{"compound": "alpha-quartz O2Si", "space_group": "P3_221", "system": "phosphorus incorporated on the oxygen sublattice, defect charge +1, C1 point symmetry", "method": "r²SCAN", "remark": "the ground state's spin is unsure", "mean separation of the defect's phosphorus atom from 2 neighbouring silicon atoms [angstrom]": 2.216, "total spin moment m_spin [μB]": 2}